First-principles data

We ran DFT (r2SCAN) on monoclinic Cd$_{3}$O$_{2}$ (Cc) and found that its electron mass (normal to the ab plane) is 0.27 m_e, its electron mass (along b) is 0.56 m_e and its electron mass (along a) is 0.62 m_e.

When monoclinic AcSiS$_{3}$ (P2$_{1}$/c) is calculated with r2SCAN+rVV10, the mean Bader charge (Ac) is 2.14 e, the mean Bader charge (Si) is 2.00 e and the mean Bader charge (S) is -1.38 e.

We ran DFT (r2SCAN) on Ti$_{3}$ZnC$_{2}$ MAX phase and found that its interband ε2 (0.5 eV) is 58, its interband ε2 (0.75 eV) is 48, its interband ε2 (1 eV) is 32, its interband ε2 (1.25 eV) is 24, its interband ε2 (1.5 eV) is 17 and its interband ε2 (2 eV) is 12.

We ran DFT (r2SCAN) on hexagonal LaNiRh (P$\bar{6}$m2) and found that its resistivity times mean free path along worst axis is 50.5 ×10⁻¹⁶ Ω m².

When PuMnGe (P63/mmc) is calculated with DFT (r2SCAN), the field gradient Vzz (Mn) is 6.35 ×10²¹ V/m², the field gradient's asymmetry (Mn) is 0.00, the quadrupole coupling size (Mn) is 50.7 MHz, the highest NQR line (Mn) is 15.2 MHz, the field gradient Vzz (Ge) is 5.88 ×10²¹ V/m² and the field gradient's asymmetry (Ge) is 0.00.

We ran r2SCAN+rVV10 on monoclinic TlYSiS$_{4}$ (P2$_{1}$/m) and found that its mean Bader charge (Tl) is 0.71 e, its mean Bader charge (Y) is 2.05 e, its mean Bader charge (Si) is 2.71 e and its mean Bader charge (S) is -1.37 e.

When tetragonal Ta$_{5}$Ga$_{2}$Si (I4/mcm) is calculated with DFT (r2SCAN), the volume is 16 Å³/atom.

When Na3SnCl6 (R3) is calculated with hybrid DFT (HSE06), the sizes of the largest moments within atomic spheres (Sn) is 0.27 μB.

We ran r2SCAN+rVV10 shifted to the HSE06 gap on monoclinic NaBa$_{2}$YTe$_{4}$ (P2/m) and found that its refractive index at long wavelengths is 2.52, its electronic permittivity is 6.33, its refractive index at 589 nm is 2.86, its birefringence at long wavelengths is 0.094, its birefringence at 589 nm is 0.191 and its onset of direct absorption at 1 per μm is 2.43 eV.

When monoclinic C$_{6}$H$_{5}$FN$_{2}$O (P2$_{1}$/c) is calculated with r2SCAN+rVV10, the field gradient Vzz (O) is 19.4 ×10²¹ V/m², the field gradient's asymmetry (O) is 0.57, the quadrupole coupling size (O) is 12.0 MHz, the highest NQR line (O) is 3.41 MHz, the field gradient Vzz (F) is 26.5 ×10²¹ V/m² and the field gradient's asymmetry (F) is 0.20.

When monoclinic Pd$_{2}$GeSi (P2$_{1}$/m) is calculated with DFT (r2SCAN), the wavelength (dip in reflectance) is 720 nm and the reflectance (dip in reflectance) is 50 %.

When tetragonal LaNi$_{2}$Al$_{2}$ (P4/nmm) is calculated with DFT (r2SCAN), the width of hyperbolic range is 0.00 eV and the mean interband ε2 from 800 to 2500 nm is 40.

We ran DFT (r2SCAN) on orthorhombic Sr$_{3}$Zn$_{4}$Si$_{4}$ (Immm) and found that its shear modulus is 47.4 GPa, its Young's modulus is 113 GPa, its Poisson ratio is 0.20, its density is 4.48 g/cm³, its hydrostatic bulk modulus is 60.7 GPa and its universal anisotropy index is 0.24.

When orthorhombic La$_{4}$GaSnO (Cmcm) is calculated with DFT (r2SCAN), the field gradient Vzz (O) is 2.94 ×10²¹ V/m², the field gradient's asymmetry (O) is 0.02, the quadrupole coupling size (O) is 1.82 MHz and the highest NQR line (O) is 0.545 MHz.

We ran DFT (r2SCAN) on tetragonal TaNbMo (I4mm) and found that its mean Bader basin volume (Ta) is 17.2 Å³, its mean Bader basin volume (Nb) is 16.0 Å³ and its mean Bader basin volume (Mo) is 18.1 Å³.

When rhombohedral InTi$_{4}$S$_{8}$ (R$\bar{3}$m) is calculated with DFT (r2SCAN), the formation energy is -1.4 eV/atom.

We ran DFT (r2SCAN) on orthorhombic CaLuNi$_{2}$Al$_{4}$ (Amm2) and found that its width of hyperbolic range is 0.00 eV and its mean interband ε2 from 800 to 2500 nm is 30.

We ran DFT (r2SCAN) on orthorhombic VFeSi (Amm2) and found that its formation energy is -0.4 eV/atom.

When tetragonal CaRh$_{2}$Cu$_{4}$ (I4/mmm) is calculated with DFT (r2SCAN), the formation energy is -0.1 eV/atom.

When BaCu9Sn4 (I4/mcm) is calculated with DFT (r2SCAN), the electrons per atom (filled shells, Sn 5p) is 3.4 and the band centre from the Fermi level (filled shells, Sn 5p) is -3.48 eV.

When W3Al2Si4 (C2) is calculated with DFT (r2SCAN), the unscreened plasma energy of free electrons is 2.82 eV, the least unscreened plasma energy over polarisations is 2.11 eV, the lowest plasmon is 21.63 eV, the sunlight absorbed by an opaque piece is 56 %, the daylight through a 10 nm film is 23 % and the width of hyperbolic range is 0.00 eV.

We ran DFT (r2SCAN) on orthorhombic Sr$_{2}$Rh$_{5}$B$_{4}$ (Fmmm) and found that its states at the Fermi level is 0.41 per eV per atom.

We ran DFT (r2SCAN) on orthorhombic LaY$_{2}$Mg$_{3}$Pt$_{3}$ (Amm2) and found that its elastic constant (C11) is 116 GPa, its elastic constant (C12) is 73.5 GPa, its elastic constant (C13) is 70.9 GPa, its elastic constant (C22) is 117 GPa, its elastic constant (C23) is 66.1 GPa and its elastic constant (C33) is 111 GPa.

We ran DFT (r2SCAN) on Sr2Pt4In3Ge (P-4m2) and found that its electrons per atom (filled shells, Pt 5d) is 9.2, its band centre from the Fermi level (filled shells, Pt 5d) is -3.17 eV, its electrons per atom (filled shells, In 5s) is 1.3, its band centre from the Fermi level (filled shells, In 5s) is -5.93 eV, its electrons per atom (filled shells, In 5p) is 2.2 and its band centre from the Fermi level (filled shells, In 5p) is -3.11 eV.